crystal	space group	system	functional	remark	result
CaMg2Au2	P2/m	-	r²SCAN	-	density of states within about 0.4 eV of the Fermi level 0.432 states/eV per atom
Mg3Au2Zn2	Cmmm	V_{Au}^×, 28 atoms per supercell	HSE03	-	density of states within about 0.4 eV of the Fermi level 0.258 states/eV per atom
hexagonal Ti5Si3	-	C_{Si}, doped with 5.56% carbon	r²SCAN	-	density of states within about 0.4 eV of the Fermi level 0.639 states/eV per atom
Y3Pt2Zn9	C2/m	V_{Y}^× (next to 4 Pt and 12 Zn), 28 atoms per supercell	HSE	-	density of states within about 0.4 eV of the Fermi level 0.401 states/eV per atom
H4FeNBr3	P6_3	P_{N}, 1 out of 4	GGA-PBEsol	-	density of states within about 0.4 eV of the Fermi level 0.275 states/eV per atom; spin polarisation near the Fermi level -99.70 %; net spin moment of the cell 16 μB; largest spin moment on one atom 3.466 μB
Au14AgAl	P4/mmm	Al_{Au}^× (site 3 of 5), 32 atoms per supercell	vdW-DF2	-	density of states within about 0.4 eV of the Fermi level 0.297 states/eV per atom
TaCr2	Fd-3m	Cu substituting for Ta, 1 in 8	r²SCAN	-	density of states within about 0.4 eV of the Fermi level 0.755 states/eV per atom
FeCo2PtNi4	P4mm	neutral Pt-on-Co antisite, 32-atom cell	optPBE-vdW	-	density of states within about 0.4 eV of the Fermi level 1.108 states/eV per atom; spin polarisation near the Fermi level -48.10 %; net spin moment of the cell 34.01 μB; largest spin moment on one atom 2.740 μB
HfZr2MoN4	P3m1	Zr_{Hf}^×, 32 atoms per supercell	optPBE-vdW	-	density of states within about 0.4 eV of the Fermi level 0.531 states/eV per atom
Hf2ZrNbS8	Pm	V_{S}^× (site 5 of 8), 24 atoms per supercell	r²SCAN	-	density of states within about 0.4 eV of the Fermi level 0.446 states/eV per atom
Mo2AsP	P-6m2	V_{P}^×, 36 atoms per supercell	r²SCAN	-	density of states within about 0.4 eV of the Fermi level 0.535 states/eV per atom
Sc6Ga2O	Fm-3m	neutral O vacancy, 36-atom cell	GGA-PBEsol	-	density of states within about 0.4 eV of the Fermi level 0.981 states/eV per atom
Hf3P	Cmcm	V_{Hf}^× (10-fold site), 24 atoms per supercell	GGA-PBEsol	-	density of states within about 0.4 eV of the Fermi level 0.778 states/eV per atom
ZrTiSi	P4/nmm	-	vdW-DF-cx	-	density of states within about 0.4 eV of the Fermi level 0.839 states/eV per atom
Ba2Sr7	P-3m1	-	r²SCAN+rVV10	-	density of states within about 0.4 eV of the Fermi level 1.426 states/eV per atom
ZrP	R3m	-	HSE	-	density of states within about 0.4 eV of the Fermi level 0.197 states/eV per atom
Ti3Cu2O	P4132	-	SCAN	-	density of states within about 0.4 eV of the Fermi level 0.901 states/eV per atom
Hf2Zr3C2N3	Cm	V_{N}^× (site 3 of 3), 30 atoms per supercell	GGA-PBEsol	-	density of states within about 0.4 eV of the Fermi level 0.225 states/eV per atom
Fe2Co3Pd3	P-4m2	Au_{Co} (next to 2 Co, 4 Fe and 6 Pd), 1 out of 12	r²SCAN	-	density of states within about 0.4 eV of the Fermi level 0.613 states/eV per atom; spin polarisation near the Fermi level -58.53 %; net spin moment of the cell 49.61 μB; largest spin moment on one atom 3.378 μB
Ti3Mo5	Im-3m	-	HSE	-	density of states within about 0.4 eV of the Fermi level 1.054 states/eV per atom
CsCl-type TiRu	-	Nb_{Ru}, doped with 25% niobium	r²SCAN	-	density of states within about 0.4 eV of the Fermi level 0.836 states/eV per atom
NdGa6	P4/nbm	Lu_{Nd}, 1 out of 4	TASK	-	density of states within about 0.4 eV of the Fermi level 0.472 states/eV per atom; spin polarisation near the Fermi level 57.59 %; net spin moment of the cell 10.48 μB; largest spin moment on one atom 3.250 μB
V6Ge2P	P31m	Vac_{V}^× (14-fold site), 27 atoms per supercell	HSE	-	density of states within about 0.4 eV of the Fermi level 0.524 states/eV per atom
MgZr2In	P4/mmm	Sn_{In}, 1 out of 8	r²SCAN	-	density of states within about 0.4 eV of the Fermi level 0.778 states/eV per atom
ZrBi	P2_13	-	HSE	-	density of states within about 0.4 eV of the Fermi level 0.395 states/eV per atom
MgAuCu2	I4/mmm	Pd_{Au}, doped with 20% palladium	HSE	-	density of states within about 0.4 eV of the Fermi level 0.249 states/eV per atom
TaMoN	P4/nmm	Se substituting for N, 1 in 8	r²SCAN+D3(BJ)+SOC	-	density of states within about 0.4 eV of the Fermi level 0.265 states/eV per atom
Ca2Pd6Ga	C2/m	In_{Pd} (11-fold site), 1 out of 24	vdW-DF3-opt1	-	density of states within about 0.4 eV of the Fermi level 0.361 states/eV per atom
ZrTi2NiSi4	Pm	-	HISS+SOC	-	density of states within about 0.4 eV of the Fermi level 0.357 states/eV per atom
D019 Ti3Sn	P63/mmc	-	HSE12	-	density of states within about 0.4 eV of the Fermi level 0.680 states/eV per atom
AuAl7	Fm-3m	In substituting for Al (next to 12 Al), 1 in 56	AM05	doubtful	density of states within about 0.4 eV of the Fermi level 0.377 states/eV per atom
Y4SnC2Bi	P-6m2	V_{C}^×, 32 atoms per supercell	HSE	-	density of states within about 0.4 eV of the Fermi level 0.331 states/eV per atom